Simulation summary

r²SCAN gives U$_{2}$RhIn$_{8}$ (P4/mmm) a mean Bader basin volume (U) of 23.8 Å³, a mean Bader basin volume (Rh) of 21.3 Å³ and a mean Bader basin volume (In) of 24.1 Å³.

r²SCAN+rVV10 gives La$_{4}$AsP$_{2}$S (Imma) a shear modulus of 47.3 GPa, a Young's modulus of 118 GPa, a Poisson ratio of 0.25, a density of 5.47 g/cm³, a hydrostatic bulk modulus of 78.9 GPa and a universal anisotropy index of 0.91.

r²SCAN+rVV10 predicts that CdBiSb (C2) has a states at Fermi level with spin-orbit coupling of 0.13 per eV per atom.

r²SCAN predicts that BaPtGeO$_{6}$ (P312) has a shear modulus of 39.8 GPa, a Young's modulus of 106 GPa, a Poisson ratio of 0.33, a density of 6.30 g/cm³, a hydrostatic bulk modulus of 94.7 GPa and a universal anisotropy index of 1.4.